Calculated properties

- unsupported (001) nanosheet comprising 6 cationic layers of m-Hf0.5Zr0.5O2 (P21/c), Hf and Zr in alternate planes, 2×1 cell, bare, doped with 1 Ge for Hf per 53 Å² cell, dopants in the middle layers: LDA on r2SCAN+rVV10 geometries (remark: not checked against measurements; its sign can depend on which middle layer the dopants took) change on doping in the vacuum-level step (face with the higher vacuum level before doping minus face with the lower vacuum level before doping) 0.16 eV
- Sb (space group #166), mode I cleavage on (01-12), A7 structure, cut between atomic planes 2.92 Å apart: r2SCAN (remark: not checked against measurements; may depend on the slab's thickness) relaxed work of separation (both faces together, in the 1×1 cell) 0.599 J/m²
- amorphous In-Ga oxide (In:Ga = 2:1), In atom (bonded to 5 O; to 6 O without the defect; 3.56 Å from the defect) at an O vacancy (charge +2; the missing O was bonded to 2 In and 1 Ga; nearest metals In at 2.0 Å, In at 2.1 Å, Ga at 2.4 Å, In at 2.9 Å and Ga at 3.4 Å): r2SCAN (remark: such values missed their lab check, which had only other elements; a learned potential made the glass; includes a lasting rearrangement of the glass) quadrupole coupling C_Q of ¹¹⁵In 277 MHz, field-gradient asymmetry η 0.47
- HfZrO4 (space group #7), O–Ta defect pair (O_i–Ta_Hf), polar orthorhombic phase, Hf and Zr in alternate (001) planes, charge +1, on the O site with 2 Zr at 2.04 to 2.16 Å and 1 Hf at 2.13 Å, atom: Zr with 8 O at 2.09 to 2.34 Å, 2.1 Å from the defect: PBEsol ΔSCF on r2SCAN geometries (remark: such values missed their lab check, which had only other elements) core-level Zr 3d binding-energy shift (relative to the perfect crystal) 0.10 eV
- wet-etch step in which aqueous OH⁻ breaks the Si-O bond of the SiO2 cluster model SiF3-OSiH3, 2 further explicit waters, etchant at 1 mol/L, an alternative to the lowest path found, associative path: LC-ωPBE-D3(BJ)/SMD//B3LYP-D4 (remark: this method missed its lab check; rough, as a constrained structure stands in for a saddle) Gibbs energy barrier at 25 °C (largest rise from the reactants or any minimum reached first) 81.1 kJ/mol
- hexagonal La2O3 (space group P-3m1), Sb on La's site, net spin 0 μB at charge +2 and 1 μB at charge +1, in a metastable form at charge +1: HSE06 (remark: one charge is never the lowest (negative U); such values missed their lab check) relaxation energy (charge +2, from the geometry of charge +1) 2.52 eV, relaxation energy (charge +1, from the geometry of charge +2) 1.56 eV
- zinc-blende GaAs (space group F-43m), Zn on Ga's site next to interstitial Li, charge 0, C2v symmetry, local vibrational mode: the 3rd highest of 3: HSE06 at r2SCAN's lattice harmonic wavenumber (64-site cell, one k-point) 348 cm-1
- O vacancy with 2 added H atoms near the amorphous La2O3/amorphous HfO2 interface, 0.5 Å into the amorphous HfO2 from interface 1: HSE06 (remark: one site in one model; its depth differs with its charge; this method missed its lab check) isotropic La-139 hyperfine coupling of the atom with the most spin (charge state +1) 299.6 MHz
- In-Zn-O in the amorphous phase (In:Zn at. ratio 2:1), O atom (bonded to 2 In and 2 Zn at 1.97 to 2.24 Å), defect-free, quenched sample 3: HSE06 on r2SCAN geometries (remark: such values missed their lab check; a learned potential made the glass; the sign means little, as η is near 1) quadrupole coupling C_Q of ¹⁷O -1.91 MHz
- bare m-HfO2(001) surface, etch step *HfCl + HCl(g) → *HfCl-Cl + H (on 1 O), where Cl is shared with Hf (HCl splitting its H-Cl bond; once the site has reacted with 1 HCl), 1.06 nm² cell: r2SCAN+rVV10 (remark: the surface is metastable, as it has a lower form) length of the new Hf-Cl bond in the product 2.54 Å
- SiO2 on 4H-SiC(11-20), Si atom (bonded to 3 O at 1.61 to 1.63 Å and 1 Si at 2.35 Å; 1.3 Å from the defect's centre; 4.8 Å into the amorphous SiO2 from the interface) at an O vacancy (charge 0; 4.4 Å into the amorphous SiO2 from the interface) in a stack: HSE06 ΔSCF (remark: atoms' shifts narrowly missed their lab check; one small model of the interface; the frozen core made Si's shifts 12% too large in test molecules) core-level Si 2p binding-energy shift (relative to the same atom without the defect) -0.47 eV
- Ge dangling bond (backed by two Si and one Ge) with added OH near the interface of SiO2 on relaxed Si0.25Ge0.75(001), 0.9 Å into the Si0.25Ge0.75 from interface 1: HSE06 (remark: one site in one model; the site was built around H, so may be tight; a lower structure may be missing; the passivant also bonds to other atoms; its rebonding leaves an atom further out short of a bond; not checked against measurements) binding energy (positive if bound) relative to a free OH radical (charge +1 before and after) 3.61 eV
- the aqueous cleavage of the Si-N bond of SiF3-NHSi(CH3)3 (a cluster model of SiCN) by OH⁻, 3 further explicit waters, etchant at 1 mol/L, an alternative to the lowest path found, associative path: ωB97M-V/SMD//B3LYP-D4 (remark: this method missed its lab check; ωB97M-V's Si-N barriers are far below those from measured etch rates) Gibbs energy barrier at 25 °C (largest rise from the reactants or any minimum reached first) 63.2 kJ/mol
- pristine (110) face of RuAl, ordered monolayer of the phosphonic acid C11H25O4P (R-PO(OH)2 → RPO3H* + ½ H2, R = 11-hydroxyundecyl), 3.19 molecules per nm², 2 per cell: BEEF-vdW on rev-vdW-DF2 geometries (remark: this kind of calculation missed its lab check; r2SCAN+rVV10's magnetism here may be an artefact; such changes were mostly too negative) change in work function on coating -0.57 eV
- Si(111) with a full layer of F, one on each top Si atom, etch step (*Si)3SiF + Br(g) → (*Si)2SiBrF + *Si• (Br• breaking the Si-Si back bond), 1.15 nm² cell: r2SCAN+rVV10 (remark: not checked against measurements; its electronic state is in doubt; without the halogen atom's spin-orbit coupling) reaction energy (from the separated reactants to the product) -1.16 eV
- H loss from adsorbed Rh(CH2CHCH2)(CO)2 to give Rh(CH2CHCH)(CO)2* and H* on the Al/Rh termination of RhAl(110) in the presence of preadsorbed Rh (15.8 atoms nm⁻²), 1.01 nm² cell: harmonic transition-state theory on optB88-vdW//rev-vdW-DF2 (remark: the same calculation in rev-vdW-DF2 missed its lab check on clean surfaces' barriers; it may split as it lands; may be too fast, as any rise to the separated fragments isn't counted) log10 of the forward rate constant in s⁻¹ (200 °C) 10.9, log10 of the forward rate constant in s⁻¹ (300 °C) 11.3, log10 of the forward rate constant in s⁻¹ (400 °C) 11.5
- initially bare tetragonal SrTiO3(001), SrO-ended, after replacing 0.8 O per nm² by 2 Cl each, removal of one surface atom as SrCl2(g), 1.21 nm² cell: r2SCAN+rVV10 (remark: not checked against measurements; an upper bound) removal energy (at the easiest site found, with any ligands taken from the surface) 6.13 eV
- hydroxylated α-Al2O3(0001), with 15.3 bridging OH per nm², O atom (in CH3AlClO3; bonded to 2 O; accepting an H bond from O) of the adsorbed product of the step O-AlMeCl* + O3 → O-AlCl(OOOMe)* (earlier: AlMe2Cl monomer binds at O-H and loses Me as CH4), coverage 0.73 per nm²: HSE06 ΔSCF on r2SCAN+rVV10 geometries (remark: not checked against measurements; the product may have lower forms; less sure, as electrons probably drifted into a level that the hole pulls down) core-level O 1s binding-energy shift (relative to O bonded to 2 O in gaseous O3) -8.71 eV
- Bi/1T-PtSe2 monolayer (single adatom), unreacted with the surface: HSE06+D3(BJ)//r2SCAN+rVV10 (remark: the same calculation in r2SCAN+rVV10 missed its lab check) binding energy against the free atom (positive if bound) 0.85 eV
- Al diffusion along the coincidence interface of Rh(111) with Al-terminated α-Al2O3(0001), matched at 3:1 surface cells, rotated by 30°, Al2O3 strained by -2.2% and -2.2%: r2SCAN (remark: this method missed its lab check; an idealized interface; the cell's two interfaces act on each other across the thin layer) migration barrier of the pair of substitutional Al and a vacancy on Rh sites (along [-101]) 1.53 eV, migration barrier of the pair of substitutional Al and a vacancy on Rh sites (along [1-21]) 1.53 eV, migration barrier of the Al interstitial or interstitialcy (along [-101]) 1.69 eV, migration barrier of the Al interstitial or interstitialcy (along [1-21]) 1.69 eV
- cubic CaF2, Ca-site Be (Be_Ca), with the pure elements as reservoirs: HSE06 (remark: not checked against measurements) formation energy with Fermi level in mid gap 3.60 eV, most stable charge with Fermi level in mid gap 0.00 e, formation energy with Fermi level at valence band top (charge 0) 3.60 eV, formation energy with Fermi level at valence band top (charge -2) 21.75 eV
- Br-precovered Mo(321) (6.3 Br per nm²) with adsorbed HCOOH, 1.11 nm² cell: optB88-vdW//rev-vdW-DF2 (remark: the same calculation in rev-vdW-DF2 missed its lab check on clean surfaces) adsorption energy (negative if bound) -0.87 eV, change in adsorption energy from the clean surface (positive if weaker) 0.89 eV
- tetragonal perovskite BaTiO3, Ni interstitial defect (Ni_i): HSE06 (remark: the perfect host is probably unstable at 0 K; a lower state may be missing; this method missed its lab check on levels) emission width at 300 K (electron capture at charge +3) 0.65 eV
- thermal ALD of Ni2Si on Ni-terminated δ-Ni2Si(100) (b < a < c setting) using Ni(CO)4 followed by SiH2I2, doses: 10 Pa for 2 s then 100 Pa for 10 s, with 5 s purges: a mean-field microkinetic model on rev-vdW-DF2 (worse than guessing on published processes) (remark: this model missed its lab check; growth from the precursor alone may be false; the model has no sink for the precursor's carbon, so any that stays limits growth; some by-products' volatility is assumed; saturation is unsure, as dense layers rebuild the surface; by-products leave only because the model's crowding weakens their binding; unlimited, CVD-like growth from an endless supply of gas, off the film's composition, with solid C favoured) net Ni growth per cycle (200 °C) 51000 atoms/nm²